First-principles data

Q: What does r2SCAN+rVV10 give for Rb2MgSnF6 in Fm-3m?
A: The net spin moment is 0.00 μB per atom.

Q: What does r2SCAN+rVV10 give for Rb2CrO4 in Pnma?
A: The net spin moment is 0.00 μB per atom.

Q: What does r2SCAN meta-GGA give for InTiTaO6 in P21/c?
A: The net spin moment is 0.00 μB per atom.

Task: estimate the r2SCAN meta-GGA result for CrB-type ScSi in Cmcm.
Answer: net spin moment 0.00 μB per atom

Q: What does r2SCAN meta-GGA give for ScIn8 in I4/mmm?
A: The net spin moment is 0.00 μB per atom.

Q: What does r2SCAN meta-GGA give for LuPaO4 in I41/amd?
A: The net spin moment is 0.00 μB per atom.

Q: What does r2SCAN meta-GGA give for LiBO2 in Pnma?
A: The net spin moment is 0.00 μB per atom.

Q: What does r2SCAN meta-GGA give for MgTi4C2Se in P-6m2?
A: The net spin moment is 0.00 μB per atom.

Task: estimate the r2SCAN meta-GGA result for GeTaN3 in C2/m.
Answer: net spin moment 0.00 μB per atom

Task: estimate the r2SCAN meta-GGA result for Y3Ni4Ga7 in Immm.
Answer: net spin moment 0.00 μB per atom

Q: What does r2SCAN meta-GGA give for trigonal K3NaCr2O8?
A: The net spin moment is 0.00 μB per atom.

Q: What does r2SCAN meta-GGA give for BaCaPd4 in F-43m?
A: The net spin moment is 0.00 μB per atom.